| Crystal | System | Theory | Remark | Result |
|---|---|---|---|---|
| reconstructed bare monoclinic HfO$_{2}$(001) with 5.7 nm⁻² of O sites then each taken by 2 F | recoil ejection of HfF4 from the surface, HfF$_{4}$ incl. shared ligands, outward surface-normal kick, 3 Hf-O, 3 F-Hf surface bonds, Hf 1.69 Å below the top atom, 1.06 nm² cell, 0 K | HSE06 on r²SCAN geometries | not checked against measurements | E$_{removal}$ (neutral HfF$_{4}$ to infinite separation, unrelaxed) 10.28 eV |
| fluorinated m-ZrO$_{2}$($\bar{1}$11) slab with F coverage of 18.0 nm⁻² | recoil ejection of F from the surface, F on top of the slab with 1 F-Zr bond to the surface, kicked 25° off the outward normal along a random unobstructed azimuth, 1.33 nm² lateral cell, 0 K | r2SCAN | not checked against measurements | vertical dissociation energy for removing a neutral fluorine atom at fixed geometry 6.61 eV |
| reconstructed OH-terminated amorphous SiO$_{2}$ after addition of HCl at 0.7 per nm² | recoil ejection of H from the surface, kick along the outward normal to the H atom and not to its ligands, which has 1 H-Cl bond to the surface or its ligands and lies 0.71 Å below the highest atom, 1.45 nm² cell at 0 K | HSE06 on r²SCAN geometries | not checked against measurements; a learned potential made the glass | vertical dissociation energy for removing a neutral hydrogen atom at fixed geometry 4.75 eV |
| initially adsorbate-free Al(111) slab with Br added at an areal density of 3.6 nm⁻² | recoil ejection of AlBr from the surface, kick along the outward normal to the group AlBr as a whole with ligands that it shared with its neighbours, which has 9 Al-Al and 1 Br-Al bonds to the surface and whose Al lies 2.66 Å below the highest atom, 0.83 nm² cell at 0 K | PBEsol on r²SCAN geometries | the same calculation in r2SCAN missed its lab check on differences between elements' cohesive energies | E$_{removal}$ (neutral AlBr to infinite separation, unrelaxed) 2.92 eV |
| initially bare Ge(100), with buckled dimers (p(2×2)), then modified (added HF: 1.6 per nm²) | recoil ejection of GeF from the surface, kick along the outward normal to the group GeF as a whole, which has 3 Ge-Ge bonds to the surface and whose Ge lies 1.68 Å below the highest atom, 1.28 nm² cell at 0 K | HSE06 on r²SCAN geometries | the same calculation in r2SCAN missed its lab check on differences between elements' cohesive energies | E$_{removal}$ (neutral GeF to infinite separation, unrelaxed) 5.07 eV |
| H-terminated Si$_{0.5}$Ge$_{0.5}$(100)-(2×1) (one H per dimer atom) after addition of 3.3 HCl per nm² | recoil ejection of GeHSiCl3 from the surface, kick along the outward surface normal applied to GeHSiCl$_{3}$ as a unit, 1 Ge-Ge and 1 Ge-Si surface bonds, Ge 3.46 Å beneath the topmost atom, 1.22 nm² supercell, T = 0 K | RPBE on r²SCAN geometries | not checked against measurements | E$_{removal}$ (neutral GeHSiCl$_{3}$ to infinite separation, unrelaxed) 3.16 eV |
| initially adsorbate-free Cu(110) slab with Cl added at an areal density of 8.4 nm⁻² | recoil ejection of CuCl from the surface, CuCl with its shared ligands kicked outward normal to the surface, its Cu bonded to 7 surface Cu and 1 surface Cl atoms, its Cl atoms making 2 bonds to surface Cu, Cu 1.82 Å under the uppermost atom, 0.72 nm², 0 K | r2SCAN | this method missed its lab check on differences between elements' cohesive energies | E$_{removal}$ (neutral CuCl to infinite separation, unrelaxed) 4.00 eV |
| fluorinated bixbyite In2O3(111), with 3.4 bridging F per nm² | recoil ejection of O from the surface, kick 50° from the outward normal at a random open azimuth to the O atom, which has 3 O-In bonds to the surface and lies 0.63 Å below the highest atom, 1.78 nm² cell at 0 K | PBEsol on r²SCAN geometries | not checked against measurements | vertical dissociation energy for removing a neutral oxygen atom at fixed geometry 6.35 eV |
| pristine Si(100) in the p(2×2) buckled-dimer reconstruction after an uptake of 8.5 H atoms nm⁻² | recoil ejection of SiH2 from the surface, whole SiH$_{2}$ group kicked along the outward surface normal, 2 Si–Si bonds to the surface, group's Si atom 1.28 Å below the topmost atom, 1.18 nm² cell, 0 K | r²SCAN+rVV10 on r²SCAN geometries | the same calculation in r2SCAN missed its lab check on differences between elements' cohesive energies | E$_{removal}$ (neutral SiH$_{2}$ to infinite separation, unrelaxed) 5.27 eV |
| initially bare Mo(100), then modified (added F: 15.2 per nm²) | recoil ejection of F from the surface, kick along the outward normal to the F atom, which has 2 F-Mo bonds to the surface and is outermost, 0.79 nm² cell at 0 K | PBEsol on r²SCAN geometries | the same calculation in r2SCAN missed its lab check on differences between elements' cohesive energies | vertical dissociation energy for removing a neutral fluorine atom at fixed geometry 5.08 eV |
| fluorinated Al$_{2}$O$_{3}$(1$\bar{1}$02) (α phase) with 8.2 terminal and 8.2 bridging F atoms/nm² | recoil ejection of AlF3 from the surface, AlF$_{3}$ incl. shared ligands, outward surface-normal kick, 3 Al-O, 4 F-Al surface bonds, Al 1.57 Å below the top atom, 1.22 nm² cell, 0 K | HSE06 on r²SCAN geometries | not checked against measurements | E$_{removal}$ (neutral AlF$_{3}$ to infinite separation, unrelaxed) 10.85 eV |
| (2×1) O overlayer of 0.5 ML coverage on W(110), O in threefold hollows | recoil ejection of O from the surface, recoil of the topmost O atom (3 O-W bonds to the surface) at 25° to the outward normal, random open azimuth, 1.13 nm² supercell at 0 K | r²SCAN+rVV10 on r²SCAN geometries | the same calculation in r2SCAN missed its lab check on differences between elements' cohesive energies | vertical dissociation energy for removing a neutral oxygen atom at fixed geometry 7.50 eV |
| initially bare diamond(100), with symmetric dimers (2×1), then modified (added F: 7.9 per nm²) | recoil ejection of F from the surface, outermost F atom with 1 F-C bond to the surface, recoil along the outward surface normal, 1.01 nm² cell, 0 K | r2SCAN | this method missed its lab check on differences between elements' cohesive energies | vertical dissociation energy for removing a neutral fluorine atom at fixed geometry 5.01 eV |
| Ir(111), with a quarter layer of O in fcc hollows (2×2) | recoil ejection of O from the surface, O knocked outward at 0° to the surface normal, no atom higher, 3 O-Ir bonds to the substrate, 1.02 nm² supercell at 0 K | PBEsol on r²SCAN geometries | the same calculation in r2SCAN missed its lab check on differences between elements' cohesive energies | vertical dissociation energy for removing a neutral oxygen atom at fixed geometry 5.52 eV |
| initially bare TiN(100), then modified (N replaced by 2 O: 5.6 per nm²) | recoil ejection of TiO from the surface, kick along the outward normal to the group TiO as a whole with ligands that it shared with its neighbours, which has 1 Ti-N, 3 Ti-O and 1 O-Ti bonds to the surface and whose Ti is outermost, 0.71 nm² cell at 0 K | RPBE on r²SCAN geometries | not checked against measurements | E$_{removal}$ (neutral TiO to infinite separation, unrelaxed) 10.95 eV |
| adsorbate-free InAs(110) | recoil ejection of In from the surface, 1.57 nm² slab at 0 K, In launched along the outward normal from 0.72 Å below the top atom, 3 bonds to substrate As | r²SCAN+rVV10 on r²SCAN geometries | not checked against measurements | vertical dissociation energy for removing a neutral indium atom at fixed geometry 5.73 eV |